Calculated properties

formula	space group	system	functional	theoretical smallest direct gap [eV]
Mg3GeO4	Cm	-3% biaxial strain in the (010) plane	rev-vdW-DF2	2.728